DFT results

Within strained cells' stresses (r2SCAN), Zn2BiSb3 in P21/c is found to have a longitudinal elastic constant supplied to AMSET of 70 GPa.
Within strained cells' stresses (r2SCAN+rVV10), GeAsSe in Pnna is found to have a longitudinal elastic constant supplied to AMSET of 51 GPa.
Within strained cells' stresses (r2SCAN+rVV10), BaSn5S6 in Pmn21 (temperature: 600, bands: hse06, carriers: holes, doping: 19) is found to have a longitudinal elastic constant supplied to AMSET of 59 GPa.
Au2SbAsTe2 in P21 was studied in strained cells' stresses (r2SCAN+rVV10), where its longitudinal elastic constant supplied to AMSET equals 61 GPa.